First-principles data

Q: What does DFT (r2SCAN) give for Cu₂Th₃S₇ [No. 1]?
A: The formation energy from the elements is -1.72 eV atom⁻¹.

Q: What does r²SCAN+rVV10 give for Bi₂CrO₄(SeO₄)₂ [No. 15]?
A: The formation energy from the elements is -1.17 eV atom⁻¹.

Q: What does r²SCAN+rVV10 give for Li7BiTe2 [Immm]?
A: The formation energy from the elements is -0.92 eV atom⁻¹.

Task: estimate the DFT (r2SCAN) result for Ce₇Y₂Pt₂Pa₂O₂₄ [No. 44].
Answer: formation energy from the elements -3.43 eV atom⁻¹

Q: What does hybrid DFT (HSE06) give for Zn₂TeSe [No. 122]?
A: The formation energy from the elements is -0.73 eV atom⁻¹.

Task: estimate the hybrid DFT (HSE06) result for Y₂₀Zr₉N₃₂ [No. 155].
Answer: formation energy from the elements -1.75 eV atom⁻¹

Q: What does r²SCAN+rVV10 give for MoGa₆Al₇Sb₆As₇S [No. 146]?
A: The formation energy from the elements is -0.27 eV atom⁻¹.

Task: estimate the DFT (r2SCAN) result for Al₇TiTa₁₆O₄₈ [No. 69].
Answer: formation energy from the elements -3.05 eV atom⁻¹

Q: What does r²SCAN+U give for SrCa15SmCu31O64 [P1]?
A: The formation energy from the elements is -1.52 eV atom⁻¹.

Q: What does r²SCAN+rVV10 give for Bi4Cu8O4S7 [I-4m2]?
A: The formation energy from the elements is -0.64 eV atom⁻¹.

Task: estimate the DFT (r2SCAN) result for W₃Al [No. 225].
Answer: formation energy from the elements 0.14 eV atom⁻¹

Q: What does DFT (r2SCAN) give for MnTi₃N₄ [No. 221]?
A: The formation energy from the elements is -1.61 eV atom⁻¹.

Q: What does DFT (r2SCAN) give for Y2Zr7N10 [P-1]?
A: The formation energy from the elements is -1.90 eV atom⁻¹.

Q: What does DFT (r2SCAN) give for BaTaN₂ [No. 129]?
A: The formation energy from the elements is -1.18 eV atom⁻¹.

Q: What does DFT (r2SCAN) give for Ir₆Sn₅B₂ [No. 189]?
A: The formation energy from the elements is -0.30 eV atom⁻¹.

Q: What does DFT (r2SCAN) give for ScV4C4 [I4/m]?
A: The formation energy from the elements is -0.58 eV atom⁻¹.